Task: estimate the r2SCAN result for Mn3P in P6_322 (remark: not the ground state).
Answer: total magnetic moment per atom 2.4 μ_B/atom

Task: estimate the MACE-MPA-0 (machine-learned potential) result for Fe5Al4Ge in P4/mmm.
Answer: formation enthalpy -0.3 eV atom⁻¹

Task: estimate the rev-vdW-DF2 result for Ge3Se2S in Amm2 ((001) biaxial strain, ε = -1.6%).
Answer: volume per atom 23 A^3/atom

Task: estimate the PBEsol result for ZrV2Te4 in Cm.
Answer: volume per atom 24 A^3/atom

Q: What does PET-OMat-S (machine-learned potential) give for Ir3Ge7-type Mo3Sb7 (+1% [001] uniaxial strain)?
A: The energy difference ΔE with respect to the unstrained lattice is 0.914 meV atom⁻¹ and the uniaxial normal stress (compression negative) is 1.247 GPa.

Task: estimate the HSE06+D3(BJ) result for C8H8O2Te2 in P-1 (at 1.5 GPa) (remark: doubtful).
Answer: calculated band gap 0.3 eV

Q: What does BEEF-vdW give for PdNi2InSb in P3m1 ((0001) biaxial strain, ε = +1%)?
A: The volume per atom is 17 A^3/atom.

Q: What does revPBE0 give for C6H5ClN2O2 in Pc (at 0.5 GPa)?
A: The calculated band gap is 2.9 eV.

Task: estimate the PET-OMAD-S (machine-learned potential) result for Sc5In4Ga in P4/mmm.
Answer: Voigt–Reuss–Hill shear modulus 37.87 GPa, Young's modulus (Voigt–Reuss–Hill average) 96.48 GPa, C11 110.8 GPa, C12 36.74 GPa, C13 62.54 GPa and C33 96.64 GPa

Q: What does PET-OMat-S (machine-learned potential) give for CoNiAgSb4 in C2/m ((010) biaxial strain, ε = +1%)?
A: The energy difference ΔE with respect to the unstrained lattice is 1.390 meV atom⁻¹ and the mean biaxial stress (tension positive) is 1.031 GPa.

Q: What does PET-OMAD-S+D3(BJ) (machine-learned potential) give for Cs2HI in P4/mbm (+1% equibiaxial strain in (001), other strain components zero) (remark: without LO-TO splitting)?
A: The highest optical phonon frequency at Γ is 650 cm⁻¹.

Task: estimate the PBEsol+D3(BJ) result for TeAsI in P2_1/m ((100) biaxial strain, ε = +2.4%).
Answer: hole effective mass (harmonic mean over directions) 0.739 m0